First-principles data

Compound  Space group  Functional  Remark  Result
Y4O4S3  Amm2, #38  r2SCAN  -  electron density of states mass 0.97 m_e; effective density of conduction states at 300 K 2.4e+19 per cm³; distance to the next conduction band 0.92 eV; hole mass 0.94 m_e; hole density of states mass 1.3 m_e; effective density of valence states at 300 K 3.6e+19 per cm³
strontium niobium oxide (Sr4Nb3O10)  I4/mmm, #139  r2SCAN  metallic, and in good metals electrons carry most of the heat  bulk over shear modulus 2.11; longitudinal sound speed 6.91 km/s; transverse sound speed 3.73 km/s; mean sound speed 4.16 km/s; Debye temperature 517 K; minimum lattice thermal conductivity 1.4 W/(m K)
NiAuSn6 intermetallic  R-3, #148  r2SCAN  -  absorption of a small sphere in water (400 to 700 nm) 7.7 μm²/μm³; absorption of a small sphere in water (700 to 1350 nm) 1.7 μm²/μm³
CaTi2Al20  Fd-3m  r2SCAN  metallic, and in good metals electrons carry most of the heat  bulk over shear modulus 1.55; longitudinal sound speed 7.64 km/s; transverse sound speed 4.50 km/s; mean sound speed 4.99 km/s; Debye temperature 578 K; minimum lattice thermal conductivity 1.4 W/(m K)
titanium vanadium aluminum carbide (TiV3Al2C2)  P3m1, #156  r2SCAN  -  electrons per atom (filled shells, Ti 3d) 2.9; band centre from the Fermi level (filled shells, Ti 3d) -2.47 eV; electrons per atom (filled shells, V 3d) 3.9; band centre from the Fermi level (filled shells, V 3d) -2.54 eV; electrons per atom (filled shells, Al 3p) 2.3; band centre from the Fermi level (filled shells, Al 3p) -3.25 eV
BaLa2Mg9 intermetallic  R-3m, #166  r2SCAN  -  nearest neighbours (Mg–Mg) 3.11 Å; nearest neighbours (La–Mg) 3.57 Å; nearest neighbours (Ba–Mg) 3.61 Å
pyrochlore Cd2Ru2O7  -  r2SCAN  -  mean Bader basin volume (Cd) 14.4 Å³; mean Bader basin volume (Ru) 9.7 Å³; mean Bader basin volume (O) 11.7 Å³
lanthanum ruthenium platinum arsenide (La2RuPt3As4)  P-4m2, #115  r2SCAN  -  net moment 0.00 μB/atom
Hf3TaSb  C2/m  r2SCAN  -  resistivity times mean free path along worst axis 48.1 ×10⁻¹⁶ Ω m²
Cr5Ir intermetallic  Cmmm, #65  r2SCAN  -  electrons per atom (filled shells, Cr 3d) 5.0; band centre from the Fermi level (filled shells, Cr 3d) -2.46 eV; electrons per atom (filled shells, Ir 5d) 8.0; band centre from the Fermi level (filled shells, Ir 5d) -3.55 eV
LaIrBN  P4/nmm  r2SCAN  -  volume 14.2 Å³/atom
yttrium titanium nickel germanide (Y2TiNi4Ge3)  P-4m2, #115  r2SCAN  -  calculated band gap 0.00 eV
Ti2NbV intermetallic  F-43m, #216  r2SCAN  -  colour CIELAB (L*) 75; colour CIELAB (a*) 1; colour CIELAB (b*) -1; colour CIELAB (C*) 1
Ca2BiSbO6  R3, #146  r2SCAN  -  shear modulus 52.9 GPa; Young's modulus 139 GPa; Poisson ratio 0.31; density 5.92 g/cm³; hydrostatic bulk modulus 116 GPa; universal anisotropy index 0.49
ScIr2Ga intermetallic  P4/mmm, #123  r2SCAN  -  states at the Fermi level per eV per atom of its element (Sc 3d) 0.080; states at the Fermi level per eV per atom of its element (Ir 5d) 0.16; states at the Fermi level per eV per atom of its element (Ga 4s) 0.036; states at the Fermi level per eV per atom of its element (Ga 4p) 0.090
LaCr3(BO3)4  R32, #155  HSE06  -  calculated band gap 4.70 eV